KTlInBr3 in Imm2 / rev-vdW-DF2 (remark: doubtful: it includes the strain energy of another functional's geometry) / alloy formation enthalpy from the Immm parent compounds KTl2Br3 and KIn2Br3 0.041 meV per atom